Crystal; Symmetry; Case; measured; Method; Remark; Result
LiBeSb; P63mc, #186; -; -; Boltzmann equation in r2SCAN; -; "wave-like tunneling fraction of the lattice thermal conductivity at 300 K from the Boltzmann transport equation with r2SCAN 0.90 %; ratio of κL in the most conductive direction to that in the least conductive at 300 K (Boltzmann transport, r²SCAN) 1.19; lowest directional κL at 300 K (r2SCAN, phonon BTE) 8.87 W m-1 K-1; average frequency-normalised phonon linewidth at 300 K (Boltzmann transport, r2SCAN) 2.18 %; κl,avg at T = 300 K (r²SCAN) 9.4 W m-1 K-1"
Cr2TcS4; C2/m, #12; -; -; DFT-r2SCAN; the magnetic order is undecided; "largest atom-resolved magnetic moment 2.66 μB; volume magnetization μ0M 0.00 T; energy of the lowest non-ferromagnetic order relative to the ferromagnetic state -1 meV per magnetic atom"
Pr4SnTe3; I4/mmm; -; -; DFT-r2SCAN; -; "mean imaginary relative permittivity ε″ due to interband transitions in the 800–2500 nm range 6.6; average 700–1350 nm optical absorption per particle volume for a small spherical nanoparticle in water 13.1 μm² per μm³; average 400–700 nm optical absorption per particle volume for a small spherical nanoparticle in water 17.9 μm² per μm³"
PbGeO3; R-3, #148; -; PbGeO3 (phase not stated): density 6.54 g/cm³ (single crystal); HSE06+D3; -; "theoretical direct band gap 4.32 eV; mass density 7.43 g/cm^3; formation energy with respect to competing phases -21 meV per atom"
Th7Te12; P-6, #174; -; -; r2SCAN+rVV10; -; volume per atom 31.1 Å3/atom
ScGaO3; C2/m; wavelength: 193, thickness: 2000, diameter: 50, bias: 3, gap: HSE06, bands: semilocal, electron mobility: 60; -; HSE06, with r2SCAN's spin-orbit correction; with an input set by hand; theoretical photodiode Eg 5.33 eV
SmCoGa2; Cmmm, #65; -; -; DFT-r2SCAN; 4f moments left out; "largest atom-resolved magnetic moment 1.30 μB; volume magnetization μ0M 0.00 T; absolute DOS spin polarization at EF 0.00 %; energy of the lowest non-ferromagnetic order relative to the ferromagnetic state -84 meV per magnetic atom"
Ti11O18; P1, #1; (12-3) facet; -; DFT-r2SCAN; -; surface energy γ 1.29 J m⁻²
Ag2HgSiSeS3; Cm, #8; gap: own, wavelength: 589, thickness: 500; -; r2SCAN with independent particles and r2SCANh's gap, at long wavelengths; -; "index of refraction n(λ → ∞) at the independent-particle level 2.596; static birefringence Δn (IPA) 0.093"
SrIrO4; C2/c; -; -; DFT-r2SCAN; -; magnetic moment per atom 0.00 μB/atom
chalcopyrite CuGaTe2; I-42d; -; -; r2SCANh; without LO-TO splitting; ω_max(Γ) 210 cm^-1
α-Al; -; (110) facet; work function 4.28 eV (fcc, (110) face); DFT-r2SCAN; -; electron work function 4.02 eV